First-principles data

Within r2SCAN molecular dynamics, the recoil ejection of Al from the surface of initially bare Al(111), then modified (added O: 14.5 per nm²) (kick along the outward normal to the Al atom, which has 9 Al-Al and 3 Al-O bonds to the surface and lies 0.72 Å below the highest atom, 0.83 nm² cell at 0 K, one trajectory after a recoil of 10.19 eV) is found to have an instantaneous restoring force experienced by Al at time 6.4 fs of 1.62 eV/Å, an instantaneous restoring force experienced by Al at time 13.06 fs of 0.46 eV/Å, an instantaneous restoring force experienced by Al at time 18.69 fs of 1.81 eV/Å, an instantaneous restoring force experienced by Al at time 25.83 fs of 4.00 eV/Å, an instantaneous restoring force experienced by Al at time 32.57 fs of 3.45 eV/Å and an instantaneous restoring force experienced by Al at time 42.06 fs of 2.47 eV/Å.